Computed values

Formula; Symmetry; Case; experiment; Theory; Remark; Result
PbBi; P-6m2; -; -; LAK; -; volume per atom 34.9 A^3/atom
AuGaSSe; R3m; -; -; PBE; -; volume per atom 19.3 A^3/atom
Cs2AuF4; I4/mmm, tetragonal; -; -; PBE; -; volume per atom 22.6 A^3/atom
ZrTi2NbSi8; Pm, monoclinic; +1% [100] uniaxial strain; -; r²SCAN; -; "density of states within about 0.4 eV of the Fermi energy 0.330 states/eV per atom; strain-induced change in total energy 1.034 meV/atom; uniaxial stress (tension positive) 2.115 GPa"
ordered WS0.5Se1.5; P3m1, trigonal; -; -; SCAN; doubtful: it includes the strain energy of another functional's geometry; enthalpy of formation -0.59 eV/atom
BaCd2CSe; P3m1; +1% biaxial strain in the (0001) plane; -; PBE; -; "unit cell dimension a 4.319 angstrom; c lattice constant 7.648 angstrom; volumetric mass density 6.091 g/cm^3; avg. NN distance rNN 2.607 angstrom; shortest bond length from Se to its first coordination sphere 2.855 angstrom; longest Se–X distance (X = first-shell neighbor) 2.855 angstrom"
gallium selenide (GaSe); I4/mcm, tetragonal; +2.4% axial strain along [110] at fixed cross-section; -; PBEsol; -; "strain-induced change in total energy 1.765 meV/atom; uniaxial stress (tension positive) 1.244 GPa"
BaFe2ZrO6; R3, rhombohedral; -; -; PBE; -; "harmonic average of the effective mass of holes over crystal directions 2.294 m_0; maximum spin magnetic moment on a single atom 3.727 Bohr magnetons"
cubic SrTiO3; Pm-3m; -; electronic permittivity 5.2 (perovskite); PBEsol; -; "lowest optical phonon frequency at Γ (imaginary shown as negative) -78.95 cm⁻¹; direction-averaged optical dielectric constant 6.322"
GaY2BN4; P3m1, trigonal; -; -; LDA; -; harmonic average of the effective mass of holes over crystal directions 1.259 m_0
TiMoTe4; P-6m2, hexagonal; -; -; rev-vdW-DF2; -; enthalpy of formation -0.42 eV/atom
ordered Sn0.5Ge0.5; F-43m, cubic; -; -; LDA; without LO-TO splitting; maximum zone-center phonon frequency (no LO-TO splitting) 231 cm⁻¹